DFT results

Calculations on Mg substituting for Al at the Σ3 (111)[1-10] symmetric tilt grain boundary in CsCl-type NiAl (3.52 solute atoms per nm²) with r2SCAN meta-GGA yield a nearest-neighbour Mg–Ni spacing (minimum) of 2.67 Å, a nearest-neighbour Mg–Al spacing (minimum) of 2.95 Å, a net atomic charge of the Mg solute from Bader analysis of 1.60 e and a change in grain boundary normal expansion with respect to the clean boundary of 0.10 Å.